- third transition state in the aqueous cleavage of the Ge-H bond of Ge(GeH3)2(OH)-H (a cluster model of germanium) by OH⁻, 3 further explicit waters, etchant at 1 mol/L, associative path; at this point: H transfer: ωB97M-V/SMD//B3LYP-D4 intrinsic atomic orbital (IAO) charge on the Ge center 0.89 e, IAO-derived partial atomic charge on the H being displaced -0.49 e
- third transition state in the aqueous cleavage of the Ge-Ge bond of Ge(GeH3)2F-GeH3 (a cluster model of germanium) by F⁻, 3 further explicit waters, etchant at 1 mol/L, associative path; at this point: H transfer: ωB97M-V/SMD//B3LYP-D4 intrinsic atomic orbital (IAO) charge on the Ge center 0.96 e, IAO-derived partial atomic charge on the Ge being displaced -0.20 e
- the fourth transition state in the aqueous cleavage of the Ge-Si bond of GeH2(OH)-SiH3 (a cluster model of SiGe) by F⁻, 3 further explicit waters, etchant at 1 mol/L, associative path; at this point: H transfer: ωB97M-V/SMD//B3LYP-D4 intrinsic atomic orbital (IAO) charge on the Ge center 1.20 e, IAO-derived partial atomic charge on the Si being displaced -0.06 e
- second intermediate in the aqueous oxidation of the Ge-Si bond of Ge(OSiH3)(SiH3)2-SiH3 (a cluster model of SiGe under its native oxide) by H2O2, 3 further explicit waters, etchant at 1 mol/L, multistep oxidation; at this point: with the bond broken and nothing in its place: ωB97M-V/SMD//B3LYP-D4 intrinsic atomic orbital (IAO) charge on the Ge center -0.04 e, IAO-derived partial atomic charge on the Si being displaced 1.02 e
- GeH(SiH3)F-SiH3 cluster model of SiGe at the third transition state of germanium–silicon bond scission by OH⁻ in water, 3 further explicit waters, etchant at 1 mol/L, associative path; at this point: H transfer: ωB97M-V/SMD//B3LYP-D4 intrinsic atomic orbital (IAO) charge on the Ge center 1.05 e, IAO-derived partial atomic charge on the Si being displaced -0.07 e
- fifth transition state in the aqueous oxidation of the Ge-Si bond of Ge(OH)2F-SiH3 (a cluster model of SiGe) by HO2⁻, 3 further explicit waters, etchant at 1 mol/L, multistep oxidation; at this point: Si-O breaks and H transfer: ωB97M-V/SMD//B3LYP-D4 intrinsic atomic orbital (IAO) charge on the Ge center 0.86 e, IAO-derived partial atomic charge on the Si being displaced 1.03 e
- second intermediate in the aqueous cleavage of the Ge-Ge bond of GeH2(GeH3)-GeH3 (a cluster model of germanium) by NH3, 3 further explicit waters, etchant at 1 mol/L, direct path with no adduct; at this point: with the bond broken and a new group on the center: ωB97M-V/SMD//B3LYP-D4 intrinsic atomic orbital (IAO) charge on the Ge center 0.59 e, IAO-derived partial atomic charge on the Ge being displaced -0.40 e
- third transition state in the aqueous oxidation of the Ge-Si bond of Ge(GeH3)(SiH3)(OH)-SiH3 (a cluster model of SiGe) by HO2⁻, 3 further explicit waters, etchant at 1 mol/L, multistep oxidation; at this point: Ge-O forms and O-O breaks: ωB97M-V/SMD//B3LYP-D4 intrinsic atomic orbital (IAO) charge on the Ge center 0.02 e, IAO-derived partial atomic charge on the Si being displaced 1.01 e, Ge-O Wiberg bond order (forming bond) 0.12